| Compound | Symmetry | Functional | ρ(300 K) [μΩ cm] |
|---|---|---|---|
| tetragonal SnHfSc<sub>2</sub>C | P4/mmm, #123 | DFT-PBEsol | 30 |